Calculated properties

PBE0-D3(BJ)//ωB97X-D3(BJ) gives the metathesis reaction Rh(CH₂CHCH₂)₃ + AlH(CH₃)₂ → RhH(CH₂CHCH₂)₂ + Al(CH₂CHCH₂)(CH₃)₂ in the gas phase (remark: not checked against measurements) a TS enthalpy at 298 K relative to separated reactants (singlet pathway, step 1 of 2) of 5.4 kJ mol⁻¹. PW6B95-D3(BJ)//ωB97X-D3(BJ) gives gas-phase abstraction from MoO₂I₂ by SiCl₃ to form MoO₂I and SiCl₃I (remark: the same calculation in ωB97M-V missed its lab check on activation energies; part of the path wasn't followed, so the barrier may be higher) a transition-state enthalpy at 298 K (relative to the separated reactants, doublet path) of -13.0 kJ/mol. ωB97M-V//ωB97X-D3(BJ) gives the gas-phase ligand exchange MoO2Cl2 + Al(N(CH3)2)3 → MoO2(N(CH3)2)Cl + Al(N(CH3)2)2Cl (remark: not checked against measurements) a TS enthalpy at 298 K relative to separated reactants (singlet pathway, step 1 of 2) of -60.6 kJ mol⁻¹. r2SCAN-D4//ωB97X-D3(BJ) gives the gas-phase reaction NbBr₅ + N₂H₄ → Nb(NH₂NH)Br₄ + HBr (remark: the same calculation in ωB97M-V missed its lab check on activation energies) a TS enthalpy at 298 K relative to separated reactants (singlet pathway, step 2 of 2) of -58.8 kJ mol⁻¹. CCSD(T)//ωB97X-D3(BJ) gives the metathesis reaction GaF₃ + AlH₃ → GaHF₂ + AlH₂F in the gas phase (remark: not checked against measurements; its basis overbinds saddles with such heavy atoms, so the barrier is probably too low) a TS enthalpy at 298 K relative to separated reactants (singlet pathway, step 2 of 2) of -185.7 kJ mol⁻¹. CCSD(T)//ωB97X-D3(BJ) gives MoO₂Br₂ + SiH₂ → MoO₂(SiH₂Br)Br (insertion, gas phase) (remark: the same calculation in ωB97M-V missed its lab check on activation energies; its basis overbinds saddles with such heavy atoms, so the barrier is probably too low) a TS enthalpy at 298 K relative to separated reactants (singlet pathway, step 2 of 2) of -156.4 kJ mol⁻¹. r2SCAN-D4//ωB97X-D3(BJ) gives the metathesis reaction BBr₃ + BH₃ → BHBr₂ + BH₂Br in the gas phase (remark: not checked against measurements) a TS enthalpy at 298 K relative to separated reactants (singlet pathway, step 1 of 2) of -17.2 kJ mol⁻¹. r2SCAN-D4//ωB97X-D3(BJ) predicts that the metathesis reaction Co(CH₂CHCH₂)(CO)₃ + Al(CH₃)₂Cl → CoCl(CO)₃ + Al(CH₂CHCH₂)(CH₃)₂ in the gas phase (remark: not checked against measurements; DFT didn't confirm the whole path) has a TS enthalpy at 298 K relative to separated reactants (singlet pathway, step 1 of 2) of 80.9 kJ mol⁻¹. r2SCAN-D4//ωB97X-D3(BJ) gives the gas-phase ligand exchange Pt(CH2CHCH2)2 + SiH2Cl2 → Pt(CH2CHCH2)Cl + SiH2ClCH2CHCH2 (remark: not checked against measurements) a TS enthalpy at 298 K relative to separated reactants (singlet pathway, step 2 of 2) of 73.0 kJ mol⁻¹. ωB97M-V//ωB97X-D3(BJ) gives the metathesis reaction RuCl₂(CO)₃ + BH₃ → RuHCl(CO)₃ + BH₂Cl in the gas phase (remark: not checked against measurements) a TS enthalpy at 298 K relative to separated reactants (singlet pathway, step 2 of 2) of -110.6 kJ mol⁻¹. PBE0-D3(BJ)//ωB97X-D3(BJ) gives the gas-phase silylation reaction PtCl₂(CO)₂ + Si₂H₆ → Pt(SiH₃)Cl(CO)₂ + SiH₃Cl (remark: not checked against measurements; a far lower saddle may exist) a TS enthalpy at 298 K relative to separated reactants (singlet pathway, step 1 of 2) of 103.8 kJ mol⁻¹. PW6B95-D3(BJ)//ωB97X-D3(BJ) predicts that the gas-phase oxidative addition Rh(EtCp) + SiH4 → RhH(EtCp)(SiH3) (remark: the same calculation in ωB97M-V missed its lab check on activation energies) has a TS enthalpy at 298 K vs. separated reactants (triplet path, step 2 of 2) of -60.6 kJ mol⁻¹. PBE0-D3(BJ)//ωB97X-D3(BJ) predicts that the metathesis reaction MoF₆ + AlH(CH₃)₂ → MoHF₅ + Al(CH₃)₂F in the gas phase (remark: not checked against measurements) has a TS enthalpy at 298 K relative to separated reactants (singlet pathway, step 1 of 2) of -6.3 kJ mol⁻¹. ωB97M-V//ωB97X-D3(BJ) gives the metathesis reaction RhCl(CO)₂ + Si₂H₆ → RhH(CO)₂ + SiH₃SiH₂Cl in the gas phase (remark: not checked against measurements; one step's saddle wasn't found in DFT) a TS enthalpy at 298 K relative to separated reactants (singlet pathway, step 2 of 2) of -57.9 kJ mol⁻¹. PBE0-D3(BJ)//ωB97X-D3(BJ) gives the bimolecular gas-phase addition step HCHO + MoO₂Br₂ → Mo(HCOO)(OH)Br₂ (remark: not checked against measurements) a TS enthalpy at 298 K relative to separated reactants (singlet pathway, step 1 of 2) of 64.4 kJ mol⁻¹. PW6B95-D3(BJ)//ωB97X-D3(BJ) gives the metathesis reaction AlF₃ + Zn(C₂H₅)₂ → Al(C₂H₅)F₂ + Zn(C₂H₅)F in the gas phase (remark: not checked against measurements; the saddle lies below the separated products; part of the path wasn't followed, so the barrier may be higher) a ΔH‡(298 K) from separated reactants on the singlet surface of -99.9 kJ mol⁻¹. PBE0-D3(BJ)//ωB97X-D3(BJ) (ωB97X-V for some structures) predicts that the metathesis reaction MoF₆ + AlI₃ → MoF₅I + AlFI₂ in the gas phase (remark: not checked against measurements) has a TS enthalpy at 298 K relative to separated reactants (singlet pathway, step 2 of 2) of -6.4 kJ mol⁻¹. PW6B95-D3(BJ)//ωB97X-D3(BJ) predicts that the gas-phase ligand exchange RuCl2(CO)3 + AlH3 → RuHCl(CO)3 + AlH2Cl (remark: not checked against measurements) has a TS enthalpy at 298 K relative to separated reactants (singlet pathway, step 2 of 2) of -238.5 kJ mol⁻¹. r2SCAN-D4//ωB97X-D3(BJ) gives the metathesis reaction B(CH₃)₃ + Zn(C₂H₅)₂ → B(CH₂CH₃)(CH₃)₂ + Zn(C₂H₅)(CH₃) in the gas phase (remark: not checked against measurements) a TS enthalpy at 298 K relative to separated reactants (singlet pathway, step 1 of 2) of 8.9 kJ mol⁻¹. PW6B95-D3(BJ)//ωB97X-D3(BJ) predicts that the gas-phase addition VOCl3 + BH3 → VH(BH2O)Cl3 (remark: not checked against measurements; one step's saddle wasn't found in DFT) has a TS enthalpy at 298 K relative to separated reactants (singlet pathway, step 2 of 2) of -11.3 kJ mol⁻¹. PBE0-D3(BJ)//ωB97X-D3(BJ) gives the bimolecular gas-phase addition step BCl₃ + MoO₂Cl₂ → MoO(BCl₂O)Cl₃ (remark: not checked against measurements; part of the path wasn't followed, so the barrier may be higher) a ΔH‡(298 K) from separated reactants on the singlet surface of -4.5 kJ mol⁻¹. CCSD(T)//ωB97X-D3(BJ) predicts that gas-phase abstraction from NiCl₂ by CH₃ to form NiCl and CH₃Cl (remark: the same calculation in ωB97M-V missed its lab check on activation energies; its basis overbinds saddles with such heavy atoms, so the barrier is probably too low) has a transition-state enthalpy at 298 K (relative to the separated reactants, doublet path, step 1 of 2) of -43.7 kJ/mol. PW6B95-D3(BJ)//ωB97X-D3(BJ) gives the gas-phase ligand exchange Pt(MeCp)(CH3)3 + Al(CH3)2Cl → Pt(MeCp)(CH3)2Cl + Al(CH3)3 (remark: not checked against measurements) a TS enthalpy at 298 K relative to separated reactants (singlet pathway, step 1 of 2) of 43.7 kJ mol⁻¹. ωB97M-V//ωB97X-D3(BJ) predicts that the gas-phase reaction RuCp2 + SiF(OSiH3)3 → RuCpF + Si(OSiH3)3(cyclo[CHCHCHCHCH]) (second reactant: a molecular model of a fluoride; surface modeled: silica) (remark: not checked against measurements) has a TS enthalpy at 298 K relative to separated reactants (singlet pathway, step 2 of 2) of 231.6 kJ mol⁻¹. ωB97M-V//ωB97X-D3(BJ) predicts that the gas-phase ligand exchange Pt(acac)2 + SiH2Cl2 → Pt(acac)Cl + SiH2ClOC(CH3)(CHC(CH3)(O)) (acac: acetylacetonate) (remark: not checked against measurements) has a TS enthalpy at 298 K relative to separated reactants (singlet pathway, step 1 of 2) of 104.8 kJ mol⁻¹. PBE0-D3(BJ)//ωB97X-D3(BJ) gives the gas-phase ligand exchange Ru(EtCp)(dmpd) + AlH3 → RuH(EtCp) + AlH2(dmpd) (dmpd: 2,4-dimethylpentadienyl) (remark: not checked against measurements; one step's saddle wasn't found in DFT) a TS enthalpy at 298 K relative to separated reactants (singlet pathway, step 1 of 2) of 2.4 kJ mol⁻¹. CCSD(T)//ωB97X-D3(BJ) gives the bimolecular gas-phase addition step HCHO + WO₂Cl₂ → W(HCOO)(OH)Cl₂ (remark: not checked against measurements; strong spin-orbit coupling is left out; its basis overbinds saddles with such heavy atoms, so the barrier is probably too low) a TS enthalpy at 298 K relative to separated reactants (singlet pathway, step 2 of 2) of 206.6 kJ mol⁻¹. r2SCAN-D4//ωB97X-D3(BJ) gives the gas-phase silylation reaction WO₂Cl₂ + Si₂H₆ → WO₂(SiH₃)Cl + SiH₃Cl (remark: not checked against measurements; DFT didn't confirm the whole path; part of the path wasn't followed, so the barrier may be higher) a ΔH‡(298 K) from separated reactants on the singlet surface of 143.0 kJ mol⁻¹. PBE0-D3(BJ)//ωB97X-D3(BJ) predicts that the metathesis reaction WF₆ + BH₃ → WHF₅ + BH₂F in the gas phase (remark: not checked against measurements) has a TS enthalpy at 298 K relative to separated reactants (singlet pathway, step 1 of 2) of 27.3 kJ mol⁻¹. r2SCAN-D4//ωB97X-D3(BJ) gives the gas-phase oxidative addition RhCp(CO) + CH4 → RhH(CH3)Cp(CO) (remark: the same calculation in ωB97M-V missed its lab check on activation energies) a TS enthalpy at 298 K relative to separated reactants (singlet pathway, step 2 of 2) of -44.9 kJ mol⁻¹. r2SCAN-D4//ωB97X-D3(BJ) gives the gas-phase ligand exchange Mo(CH2CHCH2)Cp(CO)2 + Zn(C2H5)2 → Mo(C2H5)Cp(CO)2 + Zn(CH2CHCH2)(C2H5) (remark: not checked against measurements) a TS enthalpy at 298 K relative to separated reactants (singlet pathway, step 2 of 2) of 107.4 kJ mol⁻¹. PBE0-D3(BJ)//ωB97X-D3(BJ) predicts that the O-atom transfer WO₃(g) + CO(g) → WO₂(g) + CO₂(g) (remark: the same calculation in ωB97M-V missed its lab check on activation energies; DFT didn't confirm the whole path) has a TS enthalpy at 298 K relative to separated reactants (singlet pathway, step 1 of 2) of -87.0 kJ mol⁻¹.